Computed values

In4SnBi (Pmmn, #59)
functional: DFT (r2SCAN)
enthalpy of formation: 0.06 eV/atom

Y2Fe2Si2C (C2/m, #12)
functional: DFT (r2SCAN)
enthalpy of formation: -0.62 eV/atom

double perovskite Ba2TmSbO6
functional: DFT (r2SCAN)
enthalpy of formation: -3.00 eV/atom

Ba10Ta10O21N9 (Pmmm, #47)
functional: DFT (r2SCAN)
enthalpy of formation: -2.66 eV/atom